Simulation summary

1. ThSi2-type BaGe2 in I41/amd: r2SCAN0 calculated band gap 0.00 eV [measured: BaGe2 (orthorhombic, Pnma): band gap = 1.0 eV]